DFT results

When the reaction ZrCp2Cl2* + SiCl3* → ZrCp2Cl* + SiCl4* on Si-terminated ZrSi2(021) (axes c < a < b) is calculated with harmonic transition-state theory on r²SCAN+rVV10//rev-vdW-DF2 (remark: the same calculation in rev-vdW-DF2 missed its lab check on barriers), the log10 of the forward rate constant in s⁻¹ (200 °C, per site at unit coverages) is -1.0, the log10 of the forward rate constant in s⁻¹ (300 °C, per site at unit coverages) is 1.2 and the log10 of the forward rate constant in s⁻¹ (400 °C, per site at unit coverages) is 2.8.